First-principles data

| formula | system | theory | remark | result |
|---|---|---|---|---|
| SiO2 (amorphous, surface OH: 4.1 nm⁻²) | band of the O-H stretch of weakly hydrogen-bonded OH bonded to Si (the higher in wavenumber of 2 such; one mode per cell) at the reacting site before the step O-H* + O-MoCl4* → (O)2MoCl3* + HCl (earlier: MoCl5 binds at O-H and loses Cl as HCl), 1.5 nm² surface cell | PBEsol | one small patch, and a learned potential made the glass | average interatomic distance in the bonds that stretch 0.979 Å |
| (001) face of silicon (2×1 structure, rest of the surface covered with H) | band of the symmetric Si-H stretch of SiH2 bonded to Ge and Si (one mode per cell) at the reacting site after the step Si2H6(g) → Si2H5* + H* (at the two atoms of one dimer (bare Si and bare Ge)), 2.4 nm² surface cell | PBEsol | the product may have lower forms | average interatomic distance in the bonds that stretch 1.503 Å |
| bare (0001)-oriented β-Si3N4 surface | band of the C-H stretch of CH3 bonded to C (mixed with the C-H stretch of CH2 bonded to C and N; the 2nd highest in wavenumber of 3 such; one mode per cell) at the reacting site after the step Hf(NEtMe)4 → Hf(NEtMe)3* + NEtMe*, 1.5 nm² surface cell | rev-vdW-DF2 | the product may have lower forms | average interatomic distance in the bonds that stretch 1.109 Å |
| hydroxyl-terminated α-Al2O3(0001) (15.3 μ-OH/nm²) | band of the O-H stretch of weakly hydrogen-bonded OH bonded to two Al (mixed with the O-H stretch of hydrogen-bonded OH bonded to two Al; one mode per cell) at the reacting site after the step O-H* + SiMe3Cl → O-SiMe3* + HCl, 1.4 nm² surface cell | r2SCAN+rVV10 | the product may have lower forms | average interatomic distance in the bonds that stretch 0.958 Å; longitudinal Cartesian force constant between the bonded atoms 50.3 eV/Å²; band composition (share of the assigned motion) 78 %; d(H···C) 2.30 Å |
| hydroxylated (-111) facet of monoclinic HfO2 holding 2.3 H2O molecules per nm² alongside 2.3 terminal and 2.3 bridging OH groups per nm² | band of the O-H stretch of OH bonded to Hf (3 modes per cell), 1.3 nm² surface cell | r2SCAN+rVV10 | - | average interatomic distance in the bonds that stretch 0.962 Å; longitudinal Cartesian force constant between the bonded atoms 49.4 eV/Å² |